{"compound": "tetragonal ordered Zr0.5Ti0.5O2", "space_group": "I41md, tetragonal", "method": "PBEsol", "lattice constant a [Å]": 6.684, "lattice constant c [Å]": 6.193, "density [g/cm³]": 4.875, "mean distance to the nearest neighbour [Å]": 1.965, "shortest distance from Zr to its first shell of neighbours [Å]": 2.063, "longest distance from Zr to its first shell of neighbours [Å]": 2.098, "observed": "Zr0.5Ti0.5O2 (orthorhombic, Pbcn): density 5.06 g/cm³"}
{"compound": "rhombohedral Nb7Ni6", "space_group": "R-3m, rhombohedral", "system": "under an applied pressure of 5 GPa", "method": "r2SCAN", "lattice constant a [Å]": 4.864, "lattice constant c [Å]": 26.59, "density [g/cm³]": 9.166, "mean distance to the nearest neighbour [Å]": 2.535, "shortest distance from Ni to its first shell of neighbours [Å]": 2.388, "longest distance from Ni to its first shell of neighbours [Å]": 2.977}